DFT results

## Cr₂MnZnN in No. 38
r2SCAN results
density of states at the Fermi energy: 0.19 per eV per atom